First-principles data

Compound & Symmetry & Functional & Result \\
\hline
magnesium vanadium oxide (MgV$_3$O$_8$) & P2$_1$/c, monoclinic & r2SCAN+U & Λ$_{50}$ (r2SCAN+U phonon BTE, 300 K) 14.2 nm; four-phonon contribution to the total scattering rate of heat-carrying phonons at 300 K (BTE, r2SCAN+U) 20.5 % \\
copper cadmium oxide (Cu$_3$CdO$_4$) & Pm-3n, cubic & r2SCAN+U & Λ$_{50}$ (r2SCAN+U phonon BTE, 300 K) 24.4 nm; four-phonon contribution to the total scattering rate of heat-carrying phonons at 300 K (BTE, r2SCAN+U) 8.0 % \\
sodium gadolinium copper oxide (NaGdCu$_6$O$_8$) & Pm-3, cubic & r2SCAN+U & Λ$_{50}$ (r2SCAN+U phonon BTE, 300 K) 45.2 nm; four-phonon contribution to the total scattering rate of heat-carrying phonons at 300 K (BTE, r2SCAN+U) 4.4 % \\
YCr(BO$_3$)$_2$ & R-3, rhombohedral & r2SCAN+U & Λ$_{50}$ (r2SCAN+U phonon BTE, 300 K) 62.3 nm; four-phonon contribution to the total scattering rate of heat-carrying phonons at 300 K (BTE, r2SCAN+U) 4.3 % \\
FeAs$_2$O$_6$ & P-31m, trigonal & r2SCAN+U & Λ$_{50}$ (r2SCAN+U phonon BTE, 300 K) 42.4 nm; four-phonon contribution to the total scattering rate of heat-carrying phonons at 300 K (BTE, r2SCAN+U) 4.3 % \\
nickel(II) arsenate (Ni$_3$(AsO$_4$)$_2$) & Cmce, orthorhombic & r2SCAN+U & Λ$_{50}$ (r2SCAN+U phonon BTE, 300 K) 80.0 nm; four-phonon contribution to the total scattering rate of heat-carrying phonons at 300 K (BTE, r2SCAN+U) 2.9 % \\
nickel manganese oxide (Ni$_{34}$Mn$_3$O$_{40}$) & I4/mmm, tetragonal & r2SCAN+U & Λ$_{50}$ (r2SCAN+U phonon BTE, 300 K) 163.2 nm; four-phonon contribution to the total scattering rate of heat-carrying phonons at 300 K (BTE, r2SCAN+U) 3.5 % \\
dysprosium nickel rhenium oxide (Dy$_2$NiReO$_6$) & P2$_1$/c, monoclinic & r2SCAN+U & Λ$_{50}$ (r2SCAN+U phonon BTE, 300 K) 35.3 nm; four-phonon contribution to the total scattering rate of heat-carrying phonons at 300 K (BTE, r2SCAN+U) 16.0 % \\
zinc manganese iron oxide (Zn$_3$MnFe$_8$O$_{16}$) & P-4m2, tetragonal & r2SCAN+U & Λ$_{50}$ (r2SCAN+U phonon BTE, 300 K) 167.7 nm; four-phonon contribution to the total scattering rate of heat-carrying phonons at 300 K (BTE, r2SCAN+U) 4.7 % \\
Sr6MnSc(BO3)6 & P-1 & r2SCAN+U & Λ$_{50}$ (r2SCAN+U phonon BTE, 300 K) 27.4 nm; four-phonon contribution to the total scattering rate of heat-carrying phonons at 300 K (BTE, r2SCAN+U) 5.2 % \\
zinc vanadium oxide (ZnV$_2$O$_4$) & I4$_1$/a, tetragonal & r2SCAN+U & Λ$_{50}$ (r2SCAN+U phonon BTE, 300 K) 161.4 nm; four-phonon contribution to the total scattering rate of heat-carrying phonons at 300 K (BTE, r2SCAN+U) 5.0 % \\
manganese zirconium oxide (MnZrO$_3$) & R3c, rhombohedral & r2SCAN+U & Λ$_{50}$ (r2SCAN+U phonon BTE, 300 K) 47.8 nm; four-phonon contribution to the total scattering rate of heat-carrying phonons at 300 K (BTE, r2SCAN+U) 7.2 % \\
gamma-copper(II) pyrovanadate & - & r2SCAN+U & Λ$_{50}$ (r2SCAN+U phonon BTE, 300 K) 24.4 nm; four-phonon contribution to the total scattering rate of heat-carrying phonons at 300 K (BTE, r2SCAN+U) 16.4 % \\
Cu5O2(AsO4)2 & P-1 & r2SCAN+U & Λ$_{50}$ (r2SCAN+U phonon BTE, 300 K) 23.5 nm; four-phonon contribution to the total scattering rate of heat-carrying phonons at 300 K (BTE, r2SCAN+U) 23.0 %; enhancement of lattice thermal conductivity by isotopic purification at 300 K (r2SCAN+U) 0.22 % \\
MgCrV(PO$_4$)$_2$(OH)$_2$ & P-1, triclinic & r2SCAN+U & Λ$_{50}$ (r2SCAN+U phonon BTE, 300 K) 44.2 nm; four-phonon contribution to the total scattering rate of heat-carrying phonons at 300 K (BTE, r2SCAN+U) 12.3 %; ratio of polycrystalline (50 nm grains) to single-crystal lattice thermal conductivity at 300 K in r2SCAN+U 55.7 % \\
manganese indium fluoride (MnIn$_2$F$_6$) & P-1, triclinic & r2SCAN+U & Λ$_{50}$ (r2SCAN+U phonon BTE, 300 K) 7.6 nm; four-phonon contribution to the total scattering rate of heat-carrying phonons at 300 K (BTE, r2SCAN+U) 12.0 % \\
calcium nickel fluoride (CaNi$_2$F$_6$) & P-31m, trigonal & r2SCAN+U & Λ$_{50}$ (r2SCAN+U phonon BTE, 300 K) 19.6 nm; four-phonon contribution to the total scattering rate of heat-carrying phonons at 300 K (BTE, r2SCAN+U) 7.8 % \\
calcite-type vanadium borate & - & r2SCAN+U & Λ$_{50}$ (r2SCAN+U phonon BTE, 300 K) 42.8 nm; four-phonon contribution to the total scattering rate of heat-carrying phonons at 300 K (BTE, r2SCAN+U) 3.0 % \\
BaCo(PO4)F & P212121 & r2SCAN+U & Λ$_{50}$ (r2SCAN+U phonon BTE, 300 K) 27.3 nm; four-phonon contribution to the total scattering rate of heat-carrying phonons at 300 K (BTE, r2SCAN+U) 10.1 % \\
nickel titanium oxide (NiTi$_2$O$_5$) & C2/c, monoclinic & r2SCAN+U & Λ$_{50}$ (r2SCAN+U phonon BTE, 300 K) 39.2 nm; four-phonon contribution to the total scattering rate of heat-carrying phonons at 300 K (BTE, r2SCAN+U) 5.1 % \\
GdMoO$_4$Cl & C2/m, monoclinic & r2SCAN+U & Λ$_{50}$ (r2SCAN+U phonon BTE, 300 K) 14.7 nm; four-phonon contribution to the total scattering rate of heat-carrying phonons at 300 K (BTE, r2SCAN+U) 21.9 %; enhancement of lattice thermal conductivity by isotopic purification at 300 K (r2SCAN+U) 0.51 % \\
bismuth nickel technetium oxide (Bi$_2$NiTcO$_6$) & C2/c, monoclinic & r2SCAN+U & Λ$_{50}$ (r2SCAN+U phonon BTE, 300 K) 24.5 nm; four-phonon contribution to the total scattering rate of heat-carrying phonons at 300 K (BTE, r2SCAN+U) 16.5 % \\
monoclinic manganese metagermanate & - & r2SCAN+U & Λ$_{50}$ (r2SCAN+U phonon BTE, 300 K) 34.2 nm; four-phonon contribution to the total scattering rate of heat-carrying phonons at 300 K (BTE, r2SCAN+U) 5.8 % \\
sodium copper iron oxide (Na$_4$Cu$_3$FeO$_8$) & R-3m, rhombohedral & r2SCAN+U & Λ$_{50}$ (r2SCAN+U phonon BTE, 300 K) 29.0 nm; four-phonon contribution to the total scattering rate of heat-carrying phonons at 300 K (BTE, r2SCAN+U) 5.3 % \\
LiVOF$_3$ & P2$_1$, monoclinic & r2SCAN+U & Λ$_{50}$ (r2SCAN+U phonon BTE, 300 K) 16.7 nm; four-phonon contribution to the total scattering rate of heat-carrying phonons at 300 K (BTE, r2SCAN+U) 16.0 %; ratio of polycrystalline (50 nm grains) to single-crystal lattice thermal conductivity at 300 K in r2SCAN+U 74.9 % \\
CuZnW2O8 & P1 & r2SCAN+U & Λ$_{50}$ (r2SCAN+U phonon BTE, 300 K) 21.1 nm; four-phonon contribution to the total scattering rate of heat-carrying phonons at 300 K (BTE, r2SCAN+U) 9.6 % \\